DFT results

formula, case, method, remark, BE(C 1s) relative to E_vac of the surface prior to adsorption (single-line experimental calibration) [eV]
"dehydrated amorphous SiO₂ with strained, exposed Si sites and 1.4 free OH/nm²", "C atom (bonded to 3 H and C) of intact adsorbed MeCHO, coverage 0.69 per nm²", r²SCAN ΔSCF on r²SCAN+rVV10 geometries, "its lab check passed, but had no case like this; one small patch, and a learned potential made the glass; the surface is metastable, as it has a lower form; at best metastable, as a reacted form is lower; less sure, as electrons probably drifted into a level that the hole pulls down", 292.03